First-principles data

| Formula | System | Theory | Remark | Result |
|---|---|---|---|---|
| a-InZnO (In:Zn = 2:1) | In atom (bonded to 6 O at 2.17 to 2.42 Å), undefected host, quenched structure no. 6 | r2SCAN meta-GGA | such values missed their lab check, which had only other elements; a learned potential made the glass | C_Q(¹¹⁵In) 219 MHz; quadrupolar asymmetry parameter ηQ 0.23 |
| amorphous 3:1:1 indium-gallium-zinc oxide | In atom (bonded to 5 O; 3.04 Å from the defect) at interstitial H (charge +1; as a hydroxyl; nearest metals Zn at 2.3 Å, In at 2.6 Å, In at 2.6 Å, In at 2.6 Å and In at 3.0 Å) | LAK on r2SCAN geometries | such values missed their lab check, which had only other elements; a learned potential made the glass; the structure isn't a minimum in HSE06; includes a lasting rearrangement of the glass | C_Q(¹¹⁵In) -214 MHz |
| amorphous 2:1:3 indium-gallium-zinc oxide | In atom (bonded to 6 O; 3.10 Å from the defect) at an O vacancy (charge +2; the missing O was bonded to 1 In and 3 Zn; nearest metals Zn at 1.9 Å, Zn at 2.1 Å, In at 2.5 Å, Zn at 2.6 Å and Zn at 3.1 Å) | HSE06 on r2SCAN geometries | such values missed their lab check, which had only other elements; a learned potential made the glass | C_Q(¹¹⁵In) 151 MHz |
| a-InGaO (In:Ga = 2:1) | In atom (bonded to 5 O; 3.61 Å from the defect) at an O vacancy holding one H (charge -1; as H on metal; the missing O was bonded to 2 In and 1 Ga; nearest metals Ga at 1.9 Å, In at 2.2 Å, In at 2.3 Å, In at 3.0 Å and In at 3.6 Å) | HSE06 on r2SCAN geometries | such values missed their lab check, which had only other elements; a learned potential made the glass; it may ionize in a larger cell; metals trap two of the electrons, and in HSE06 such forms are almost never as stable as charge +1; includes a lasting rearrangement of the glass | C_Q(¹¹⁵In) -167 MHz |
| a-InZnO (In:Zn = 1:1) | In atom (bonded to 5 O; 3.93 Å from the defect) at interstitial H (charge -1; as H on metal; nearest metals Zn at 1.6 Å, In at 2.0 Å, In at 2.7 Å, Zn at 2.7 Å and Zn at 2.8 Å) | r2SCAN meta-GGA | such values missed their lab check, which had only other elements; a learned potential made the glass; usually not the lowest form at this charge; includes a lasting rearrangement of the glass; the sign means little, as η is near 1 | C_Q(¹¹⁵In) 183 MHz; quadrupolar asymmetry parameter ηQ 0.93 |
| amorphous In-Ga-Zn oxide (In:Ga:Zn = 10:1:1) | In atom (bonded to 5 O at 2.05 to 2.27 Å), defect-free, quenched sample 5 | HSE06 on r2SCAN geometries | such values missed their lab check, which had only other elements; a learned potential made the glass | C_Q(¹¹⁵In) -178 MHz |
| a-InGaO (In:Ga = 1:1) | In atom (bonded to 6 O; 2.85 Å from the defect) at an O vacancy with one H 3.0 Å away (charge +1; as H on metal; the missing O was bonded to 2 In and 2 Ga; the metals nearest to the vacant site are In at 2.2 Å, Ga at 2.4 Å, Ga at 2.4 Å, In at 2.8 Å and Ga at 3.4 Å) | r2SCAN meta-GGA | such values missed their lab check, which had only other elements; a learned potential made the glass | C_Q(¹¹⁵In) -299 MHz; quadrupolar asymmetry parameter ηQ 0.48 |
| a-In2O3 | In atom (bonded to 6 O; 3.13 Å from the defect) at interstitial H (charge -1; as H on metal; nearest metals In at 1.7 Å, In at 3.1 Å, In at 3.1 Å, In at 3.2 Å and In at 3.5 Å) | r2SCAN meta-GGA | such values missed their lab check, which had only other elements; a learned potential made the glass; usually not the lowest form at this charge; includes a lasting rearrangement of the glass | C_Q(¹¹⁵In) 209 MHz; quadrupolar asymmetry parameter ηQ 0.26 |
| amorphous 1:4:1 indium-gallium-zinc oxide | In atom (bonded to 5 O; to 4 O without the defect; 2.76 Å from the defect) at an O vacancy holding two H (charge +2; as one H on metal and a hydroxyl; the missing O was bonded to 1 In, 1 Ga and 1 Zn; nearest metals Ga at 2.0 Å, In at 2.2 Å, Zn at 2.2 Å, Ga at 3.2 Å and Ga at 3.8 Å) | LAK on r2SCAN geometries | such values missed their lab check, which had only other elements; a learned potential made the glass | C_Q(¹¹⁵In) 188 MHz |
| a-InGaO (In:Ga = 1:5) | In atom (bonded to 4 O at 2.01 to 2.07 Å), undefected host, quenched structure no. 7 | HSE06 on r2SCAN geometries | such values missed their lab check, which had only other elements; a learned potential made the glass; the sign means little, as η is near 1 | C_Q(¹¹⁵In) -319 MHz |
| amorphous In-Zn oxide (In:Zn = 1:5) | In atom (with a share of the trapped electrons; neighbours O at 2.14, 2.17, 2.22 and 2.37 Å; nearest metal Zn at 2.55 Å; 3.0 Å from the defect) at an O vacancy holding one H (charge -1; as H on metal; the missing O was bonded to 4 Zn; nearest metals Zn at 1.9 Å, Zn at 1.9 Å, Zn at 2.0 Å, Zn at 2.5 Å and In at 3.0 Å) | r2SCAN meta-GGA | such values missed their lab check, which had only other elements; a learned potential made the glass; it may ionize in a larger cell; metals trap two of the electrons, and in HSE06 such forms are almost never as stable as charge +1 | C_Q(¹¹⁵In) -302 MHz; quadrupolar asymmetry parameter ηQ 0.31 |
| amorphous 4:2:3 indium-gallium-zinc oxide | In atom (bonded to 6 O; 3.64 Å from the defect) at an O vacancy holding one H (charge -1; as H on metal; the missing O was bonded to 3 In and 1 Zn; nearest metals In at 2.0 Å, In at 2.0 Å, Zn at 2.3 Å, In at 2.7 Å and Zn at 3.2 Å) | HSE06 on r2SCAN geometries | such values missed their lab check, which had only other elements; a learned potential made the glass; it may ionize in a larger cell; metals trap two of the electrons, and in HSE06 such forms are almost never as stable as charge +1 | C_Q(¹¹⁵In) 222 MHz |